Simulation summary

Ag2Li7As3 (P6_3/mcm, hexagonal) by HSE => theoretical band gap 0.21 eV
La10Ca4Cs4Te15 (P-3m1, trigonal) by HSE => theoretical band gap 0.00 eV
B2 potassium iodide by HSE => theoretical band gap 4.41 eV; vs experiment: KI (Fm-3m): band gap = 6.3 eV (direct)
PdAg3 (I4/mmm) by r²SCAN => theoretical band gap 0.00 eV
Ca3NaGeSe3 (P-42m, tetragonal) by HSE => theoretical band gap 0.09 eV
Sr3La3Zn2RuO12 (Cm) by r²SCAN => theoretical band gap 0.79 eV
Ti4BN2 (Cmcm, orthorhombic) by r2SCAN+rVV10 => theoretical band gap 0.00 eV
LaCsTe2 (C2/m, monoclinic) by r2SCAN+rVV10 => theoretical band gap 1.84 eV
Ir2Nb2Ca (I4/mmm, tetragonal) by r²SCAN => theoretical band gap 0.00 eV
NiLa3GeS7 (P1, triclinic) by HSE => theoretical band gap 2.24 eV
Mg16Ge10Si6AsN31 (P1, triclinic) by DD-RSH-CAM with spin-orbit coupling => theoretical band gap 4.21 eV
Al3BC (R3m, rhombohedral) by r²SCAN => theoretical band gap 0.00 eV